{"compound": "rutile GeO2", "system": "Pd-on-Ge substitution, charge -1, spin 1/2, about C2h symmetry, nucleus: Ge with 6 O at 1.86 to 1.92 Å, 3.43 Å from the atom with the most spin, mean of 2 alike", "method": "PBEsol on HSE06 geometries", "remark": "rough, as it's sensitive to the k-mesh; the isotropic part lacks core polarization", "isotropic ⁷³Ge hyperfine coupling a [MHz]": -5.27, "axial ⁷³Ge hyperfine coupling b (A∥ = a + 2b) [MHz]": -0.12}
{"compound": "diamond-cubic Ge", "space_group": "Fd-3m", "system": "In on Ge's site next to N on Ge's site, at the measured lattice, charge -1, spin 1/2, about C3v symmetry, nucleus: Ge with 4 Ge at 2.45 to 2.47 Å, 6.36 Å from the atom with the most spin, mean of 6 alike", "method": "PBEsol on HSE06 geometries", "remark": "the cell is far too small for this state; sensitive to the k-mesh; the isotropic part lacks core polarization", "isotropic ⁷³Ge hyperfine coupling a [MHz]": -16.3, "axial ⁷³Ge hyperfine coupling b (A∥ = a + 2b) [MHz]": -0.33}